| compound | space group | system | theory | remark | result |
|---|---|---|---|---|---|
| monoclinic hafnium(IV) oxide | - | (Ca_{Hf} + Cuᵢ) complex, charge 0, spin 1/2, about C1 symmetry, nucleus: O with 1 Cu at 1.90 Å, 2 Hf at 2.06 to 2.14 Å and 1 Ca at 2.33 Å, 1.9 Å from the atom with the most spin | DD-PBE0 on HSE06 geometries | - | isotropic hyperfine parameter a for ¹⁷O -43.3 MHz; anisotropic part b of the ¹⁷O hyperfine interaction (A∥ = a_iso + 2b) -15.2 MHz; eQV_zz/h at the ¹⁷O nucleus -3.76 MHz; site spin magnetisation (Voronoi-cell integration) 0.086 electrons |
| SiO₂(101) (α-cristobalite, single SiOH: 4.9 nm⁻²) | - | C atom (in C12H21O5Ti; bonded to 3 C and Ti; C-C 1.46 to 1.53 Å, C-Ti 2.18 Å) of the adsorbed product of the step O-Ti(C5Me5)(OMe)2* + O3 → O-Ti(OMe)2(C5Me5O3)* (earlier: Ti(C5Me5)(OMe)3 binds at O-H and loses OMe as MeOH), surface concentration Γ = 0.61 nm⁻² | r²SCAN on r²SCAN+rVV10 geometries | the product may have lower forms | net Bader charge of the carbon atom in the ground state -0.23 e; Q_Bader of C (final state, incl. core-hole charge) -1.17 e; change in adsorbate Bader electron population from the ground state to the core-hole state (overestimates electron transfer) 0.12 |
| an extra Sr atom in amorphous La2O3 | - | Fermi level at mid-gap | DFT (r2SCAN) | not checked against measurements; a learned potential made the glass | equilibrium charge state 2 e |
| niobium diboride | P6/mmm | point defect Pt_{B} | PBEsol on r²SCAN geometries | not checked against measurements | solution energy of Pt relative to bulk Pt and bulk B 2.32 eV |